SnLi<sub>2</sub>SiS<sub>4</sub> [Cm] by r2SCANh -> ΔH<sub>f</sub> -1.03 eV atom⁻¹
Sc2SiTe [R-3m] by hybrid DFT (HSE06) -> Λ<sub>50</sub> at 300 K (phonon BTE, HSE06) 30.8 nm, four-phonon scattering rate normalized to the total rate for heat-carrying phonons at 300 K (BTE at the HSE06 level) 6.9 %